Computed values

[r²SCAN+D3(BJ)] Ba₂Ga₂AlSi (P4̄m2) (remark: doubtful: it includes the strain energy of another functional's geometry): energy of mixing from BaGaAl and BaGaSi in the P4/nmm structure = 15.09 meV/atom